First-principles data

Q: What does r2SCAN+U give for cobalt palladium oxide (Co2Pd2O7) (Fd-3m)?
A: The interband ε2 (0.5 eV) is 24, the interband ε2 (0.75 eV) is 15, the interband ε2 (1 eV) is 9.6, the interband ε2 (1.25 eV) is 7.0, the interband ε2 (1.5 eV) is 4.6 and the interband ε2 (2 eV) is 3.6.

Task: estimate the r2SCAN+rVV10 result for K6Br2Cl3F (C2/m).
Answer: electron mass (at 21° from the normal to the ab plane) 0.45 m_e, electron mass (along b) 0.47 m_e and electron mass (along [10−1]) 0.47 m_e

Q: What does DFT (r2SCAN) give for intermetallic CeNiZn (P-62m)?
A: The magnetisation is 0.095 T and the spin polarisation at Fermi level is 20 %.

Q: What does DFT (r2SCAN) give for yttrium magnesium rhodium boride (Y2MgRh5B2) (P4/mbm)?
A: The electrons per atom (filled shells, Y 4d) is 2.1, the band centre from the Fermi level (filled shells, Y 4d) is -2.94 eV, the electrons per atom (filled shells, Rh 4d) is 8.3, the band centre from the Fermi level (filled shells, Rh 4d) is -2.74 eV, the electrons per atom (filled shells, B 2p) is 2.4 and the band centre from the Fermi level (filled shells, B 2p) is -4.06 eV.

Task: estimate the DFT (r2SCAN) result for intermetallic Y2FeSn2 (C2/m) (remark: metallic, and in good metals electrons carry most of the heat).
Answer: bulk over shear modulus 1.77, longitudinal sound speed 4.51 km/s, transverse sound speed 2.56 km/s, mean sound speed 2.84 km/s, Debye temperature 293 K and minimum lattice thermal conductivity 0.64 W/(m K)

Task: estimate the r2SCAN+rVV10 result for Cs2PdI2Cl4 (I4/mmm).
Answer: bulk over shear modulus 1.85, longitudinal sound speed 2.79 km/s, transverse sound speed 1.56 km/s, mean sound speed 1.74 km/s, Debye temperature 163 K and minimum lattice thermal conductivity 0.33 W/(m K)

Q: What does DFT (r2SCAN) give for Rb2Ni3S4 (Fmmm)?
A: The elastic constant (C11) is 77.4 GPa, the elastic constant (C12) is 38.2 GPa, the elastic constant (C13) is 12.0 GPa, the elastic constant (C22) is 80.2 GPa, the elastic constant (C23) is 12.8 GPa and the elastic constant (C33) is 27.8 GPa.

Q: What does DFT (r2SCAN) give for rubidium nickel oxide (Rb3NiO2) (P4_12_12)?
A: The site moments (Ni) is 0.82 μB and the site moments (O) is 0.10 μB.

Task: estimate the DFT (r2SCAN) result for potassium uranium hafnium sulfide (K3U2HfS6) (C2/m).
Answer: electrons per atom (filled shells, S 3p) 4.7 and band centre from the Fermi level (filled shells, S 3p) -4.35 eV

Task: estimate the DFT (r2SCAN) result for NaTl3Cu4Te2O12 (C2/m).
Answer: bulk over shear modulus 2.40, longitudinal sound speed 3.82 km/s, transverse sound speed 1.98 km/s, mean sound speed 2.21 km/s, Debye temperature 273 K and minimum lattice thermal conductivity 0.74 W/(m K)

Task: estimate the r2SCAN+rVV10 result for Bi2AsSe (P2/c).
Answer: formation energy -0.10 eV/atom

Task: estimate the r2SCAN+rVV10 result for Tl2AgSn3S8 (R3m).
Answer: net magnetic moment 0.07 μB/atom

Q: What does DFT (r2SCAN) give for yttrium aluminum germanide (Y3Al3Ge2) (Cmcm)?
A: The mean Bader charge (Y) is 1.53 e and the mean Bader charge (Ge) is -2.43 e.

Q: What does r2SCAN+SOC give for LuInBr6 (C2)?
A: The valence spin splitting is 0.00 meV, the valence spin splitting coefficient α is 0.10 eV Å, the conduction spin splitting is 0.00 meV and the conduction spin splitting coefficient α is 0.06 eV Å.

Q: What does DFT (r2SCAN) give for Ba2AgAu4Zn3 (P-4m2)?
A: The reflectance (450 nm) is 69 %, the reflectance (550 nm) is 64 %, the reflectance (633 nm) is 62 % and the reflectance (650 nm) is 61 %.

Q: What does DFT (r2SCAN) give for Cu5Ga (R32)?
A: The electrons per atom (filled shells, Cu 3d) is 9.8, the band centre from the Fermi level (filled shells, Cu 3d) is -3.26 eV, the electrons per atom (filled shells, Ga 4s) is 1.3, the band centre from the Fermi level (filled shells, Ga 4s) is -7.43 eV, the electrons per atom (filled shells, Ga 4p) is 3.0 and the band centre from the Fermi level (filled shells, Ga 4p) is -4.12 eV.

Q: What does DFT (r2SCAN) give for CeIr3Si2 (Imma)?
A: The states at the Fermi level is 0.53 per eV per atom.

Q: What does DFT (r2SCAN) give for intermetallic Sr2MgPt2 (Immm)?
A: The nearest neighbours (Mg–Pt) is 2.70 Å and the nearest neighbours (Sr–Pt) is 3.21 Å.

Task: estimate the r2SCAN+rVV10 result for C6H4Ag2N4 (P2_1/c).
Answer: nearest neighbours (C–H) 1.08 Å, nearest neighbours (C–N) 1.34 Å, nearest neighbours (C–C) 1.40 Å and nearest neighbours (Ag–N) 2.07 Å

Task: estimate the DFT (r2SCAN) result for intermetallic Nb6NiAl2 (P-62m).
Answer: volume 17.0 Å³/atom

Task: estimate the r2SCAN+rVV10 result for NpPuBr5 (P21/m).
Answer: volume 30.9 Å³/atom

Q: What does r2SCAN+rVV10 give for CaNiBi2 (P4/nmm)?
A: The field gradient Vzz (Ca) is -0.87 ×10²¹ V/m², the field gradient's asymmetry (Ca) is 0.00, the quadrupole coupling size (Ca) is 0.862 MHz, the highest NQR line (Ca) is 0.185 MHz, the field gradient Vzz (Ni) is 0.88 ×10²¹ V/m² and the field gradient's asymmetry (Ni) is 0.00.

Q: What does hybrid DFT (HSE06) give for magnesium manganese rhodium arsenide (Mg2MnRhAs2) (Ibam)?
A: The computed band gap is 0.00 eV.

Task: estimate the r2SCAN+rVV10 shifted to the HSE06 gap result for cesium sodium bromide (CsNaBr2) (P4/nmm).
Answer: refractive index at long wavelengths 1.64, electronic permittivity 2.68, refractive index at 589 nm 1.66, birefringence at long wavelengths 0.005, birefringence at 589 nm 0.005 and Abbe number 36